Calculated properties

vacant O site near the interface of amorphous Al₂O₃ on bixbyite-phase In₂O₃(001), 1.2 Å into the a-Al₂O₃ from interface 1 by HISS (remark: one site in one model; shallow levels aren't counted; a lower structure may be missing) -> most stable charge state from the valence-band maximum to the conduction-band minimum of bixbyite In₂O₃ 2 e
gas-phase reaction WOCl → WO + Cl by a collision-limit estimate on CCSD(T)//PBE0-D3(BJ) with Lindemann falloff (remark: not checked against measurements; spin-orbit coupling is treated only roughly; a ground state's spin is unsure) -> lg(k_upper / s⁻¹) at 300 °C, 100 Pa of N₂ -28.6
O-deficient, Cd-doped monoclinic HfO₂ (P21/c), 6.25% of cation sites holding Cd and 3.12% of O sites empty for charge neutrality, zero pressure, one Hf₃₀Cd₂O₆₂ SQS by r2SCAN+rVV10 -> effective number of nearest neighbors of Cd 5.7, mean bond distance of Cd to its bonded neighbours 2.248 Å, effective number of nearest neighbors of Hf 6.6, mean bond distance of Hf to its bonded neighbours 2.120 Å, effective number of nearest neighbors of O 3.4, mean bond distance of O to its bonded neighbours 2.126 Å
cyclo[CCCH₂CH₂CCH(O)CH₂CH₂] surface species on iridium (211) by RPBE//rev-vdW-DF2 (remark: the same calculation in rev-vdW-DF2 missed its lab check) -> E_form (ref. H₂O(g), CH₄(g), H₂(g)) 10.31 eV
1T-hafnium disulfide (space group P-3m1), Si interstitial, growth conditions chosen to minimise the dopant's formation energy, Si chemical potential 0 eV referenced to the element by r2SCAN+rVV10 with HSE06 band edges (remark: a lower state may be missing; the guest may have taken a host atom's site; not converged with the cell's size; not checked against measurements) -> energy of formation for net charge +4 with the electron chemical potential at the VBM -2.78 eV
diamond (carbon), Ag diffusing interstitially, path: the lowest for long-range travel, charge +1 by r2SCAN meta-GGA (remark: this method missed its lab check) -> lowest principal value of the migration dipole tensor, P_saddle − ⟨P_ground⟩ with the ground state averaged over its orientations (positive when it dilates the lattice) -34.7 eV, second-largest eigenvalue of the migration dipole tensor P_sad − ⟨Pgs⟩, ground state averaged over its orientations, positive sign for dilation -0.7 eV, largest principal value of the saddle-point elastic dipole tensor relative to the orientationally averaged ground-state dipole tensor (positive for lattice expansion) 36.0 eV
the gas-phase dissociative electron attachment e⁻ + MgH(OiPr) → Mg(OiPr)⁻ + H by B2GP-PLYP-D3(BJ)//ωB97X-D3(BJ) (remark: not checked against measurements) -> reaction threshold energy from thermochemistry at 0 K 1.70 eV
SiH₃CH₃* dissociation into CH₃* and SiH₃* on Ru(0001) by rev-vdW-DF2 (remark: this method missed its lab check; it probably has a faster way to split; only an estimate, as no saddle converged; a reactant or product has no intact minimum) -> transition-state energy referenced to the vapour-phase reactant -2.02 eV
single Al dopant replacing a host atom 2.5 Å under the Mo(111) surface by r2SCAN+rVV10 on rescaled rev-vdW-DF2 geometries (remark: the same calculation in rev-vdW-DF2 missed its lab check on pure metals) -> substitution energy E_sub (Al on the Mo site, elemental solid reference states) -0.11 eV, segregation energy ΔE_seg referenced to a like site 5.2 Å beneath the surface (negative values favour this site) 0.00 eV
GaN (space group P63mc), wurtzite structure, under a constant hydrostatic tension of 2 GPa, in tension along [0001], other stresses relaxed, stress and strain counted from the hydrostatic state by RPBE -> true tensile stress σ at ε = 1% 3.01 GPa, true tensile stress σ at ε = 2.5% 7.41 GPa, true tensile stress σ at ε = 5% 14.0 GPa, true tensile stress σ at ε = 7.5% 19.5 GPa, true tensile stress σ at ε = 10% 23.1 GPa, true tensile stress σ at ε = 11.6% 23.7 GPa
unsupported (110) nanosheet comprising 8 cationic layers of m-ZrO₂ (P21/c), after adsorption of 5 H₂O per 39 Å² on each of the two surfaces by r2SCAN+rVV10 (remark: not checked against measurements) -> mean Bader charge of the cations in cation layer 1, counted inward from the surface and averaged over the two faces 2.69 e, mean Bader charge of the cations in cation layer 2, counted inward from the surface and averaged over the two faces 2.68 e, mean Bader charge of the cations in cation layer 3, counted inward from the surface and averaged over the two faces 2.68 e, mean Bader charge of the cations in cation layer 4, counted inward from the surface and averaged over the two faces 2.68 e
free pair of neutral hydrogen and titanium atoms, energies in the center-of-mass system, classical scattering by the repulsive branch of the lowest state identified by scalar-relativistic ωB97M-V (remark: not checked against measurements) -> diffusion cross section at 100 eV 0.795 Å², diffusion cross section at 300 eV 0.355 Å², diffusion cross section at 1000 eV 0.110 Å², diffusion cross section at 3000 eV 0.0295 Å²
indium phosphide, Ni interstitial, 1 × 10²⁰ neutral defects per cubic centimeter by HSE06 (partly with r2SCAN force constants) + T-matrix and Boltzmann transport (remark: the same calculation in r2SCAN missed its lab check; rough, as an atom is too loosely held to be harmonic) -> avg. phonon-defect relaxation rate 1/τ_def (f = 0.5 THz) 0.045 ns⁻¹, avg. phonon-defect relaxation rate 1/τ_def (f = 1 THz) 6.1 ns⁻¹, avg. phonon-defect relaxation rate 1/τ_def (f = 1.5 THz) 67 ns⁻¹, avg. phonon-defect relaxation rate 1/τ_def (f = 2 THz) 61 ns⁻¹, avg. phonon-defect relaxation rate 1/τ_def (f = 3 THz) 72 ns⁻¹
α-cristobalite SiO₂(101) with 4.9 Q3 silanols (single Si-OH) per nm², reaction O-H* + SiHCl3 → O-SiHCl2* + HCl (first ligand exchange), 1.63 nm² surface cell by RPBE//r2SCAN+rVV10 (remark: r2SCAN+rVV10 missed its lab check on barriers) -> transition-state energy relative to the adsorbed state 0.94 eV, ETS relative to separated reactants 1.14 eV, reverse barrier from the adsorbed products 1.21 eV, effective energy barrier including the desorption step (largest climb from any state to any later state) 1.15 eV
bare monoclinic HfO2(-111), reaction Hf(SCH3)2* + CH3SH(g) → Hf(SCH3)3* + H* (on O) at a top Hf atom (originally bonded to 6 O), 1.31 nm² cell by ωB97M-V//r2SCAN+rVV10 (remark: not checked against measurements; a state may be metastable) -> reaction energy for uptake of the ligand 0.40 eV
regular Si-Si bond with added F near the interface of SiO2 on Si(001), 0.2 Å into the a-SiO₂ from interface 2 by HSE06 hybrid DFT (remark: one site in one model; not checked against measurements) -> energy change on passivation, with atoms exchanged with F₂ molecules and the Fermi level at the centre of the silicon band gap (negative if energy is released) -2.73 eV, ΔE_rxn for passivation (HF in, 1/2 H₂ out, EF at Si midgap, neg. = exothermic) 0.17 eV
low-density a-InGaZnO₄ (ρ = 5.24 g/cm³), O atom (bonded to 2 In, 1 Ga and 1 Zn; 2.59 Å from the defect) at an O vacancy holding two H (charge +2; as one H on metal and a hydroxyl; the missing O was bonded to 2 In and 2 Zn; nearest metals In at 2.0 Å, In at 2.2 Å, Zn at 2.2 Å, Zn at 2.3 Å and Ga at 3.4 Å) by HSE06 on r2SCAN geometries (remark: such values missed their lab check; a learned potential made the glass) -> ¹⁷O quadrupolar coupling constant C_Q 2.49 MHz
formation of NH₃ and Hf(OH)₃(OOH) from H₂O₂ and Hf(OH)₃(NH₂) in aqueous solution, 1 M in pure H2O, no dissociation, no explicit solvent waters by DLPNO-CCSD(T)/CBS//B3LYP-D4 plus ωB97M-V/SMD solvation (remark: checked against only a few measurements) -> ΔG at 25 °C -71.4 kJ mol⁻¹
defect complex V_O + 2 H near the heterointerface of an amorphous HfO₂ film on amorphous InGa₃Zn₂O₈, 1.0 Å into the a-HfO₂ from interface 1 by r2SCAN meta-GGA (remark: one site in one model; one charge is only metastable; the passivant doesn't stay bonded at the defect; the same calculation in HSE06 missed its lab check) -> defect level (+3/+2) above EV of a-InGa₃Zn₂O₈ -0.08 eV
shorted MIM structure with cobalt-terminated CoAl(001) plates and a (001)-oriented P4mm PbTiO₃ insulator, 17 cation planes thick, ending in TiO2, CsCl-type CoAl strained to fit the film, abrupt single-domain model, at the interface that the polarization points away from by r2SCAN+rVV10 (remark: not checked against measurements) -> vertical distance between the outermost film cations and the electrode's surface plane 2.12 Å, electrode rumpling (first atomic layer) 0.00 Å, QTAIM charge per unit area on the closer half of the electrode 2.42 e/nm², average Bader charge of the film's outermost O atoms -1.18 e, height of the film's outermost O atom relative to its last cation plane 0.28 Å
TiRu (space group Pm-3m), Cu diffusion via vacancies, replacing titanium, with a titanium-site vacancy as its partner by PBEsol on r2SCAN geometries (remark: the same calculation in r2SCAN missed its lab check; may not be converged with the cell's size; an upper bound) -> activation energy of diffusion at a fixed vacancy concentration 3.17 eV
beta-gallium oxide, Ga-site W, charge +2, spin 1/2, on the Ga site with 6 O at a mean 2.00 Å, about Cs symmetry, nucleus: Ga with 4 O at 1.81 to 1.93 Å, 3.4 Å from the atom with the most spin by PBEsol on HSE06 geometries -> CQ(⁶⁹Ga) 31.4 MHz, site spin magnetisation (Voronoi-cell integration) 0.001 electrons
perovskite SrTiO3 with 1 Zn for Ti and 1 O vacancy in 4 formula units, lowest arrangement found, stress-free, space group Cm by r2SCAN+rVV10 (remark: not checked against measurements; its symmetry isn't settled) -> O character of the VBM 0.97, normalised weight w_Ti at the conduction band edge 0.95
TlLi₂ (space group Cmcm), setting with a shortest and b longest by r2SCAN meta-GGA -> a 4.720 Å, unit-cell parameter b 10.079 Å, unit-cell edge length c 4.781 Å